Q: What does harmonic transition-state theory on optB88-vdW//rev-vdW-DF2 give for the reaction Ru(cyclo[CCHCHCHCHCH])(tmm)* → Ru(tmm)* + cyclo[CCHCHCHCHCH]* on Ru(0001) (tmm: trimethylenemethane) (remark: the same calculation in rev-vdW-DF2 missed its lab check on barriers)?
A: The log10 of the rate constant of the forward reaction in s⁻¹ at 200 °C is 4.5, the log10 of the rate constant of the forward reaction in s⁻¹ at 300 °C is 6.0, the log10 of the rate constant of the forward reaction in s⁻¹ at 400 °C is 7.0 and the log10 of the reverse rate coefficient in s⁻¹ per surface site at 300 °C, for unit coverages of the reacting species is 10.8.